Computed values

[WC] La2InGaO6 (space group R-3) (remark: doubtful: it includes the strain energy of another functional's geometry): mixing enthalpy with respect to R-3c LaGaO3 and R-3c LaInO3 = 10.08 meV/atom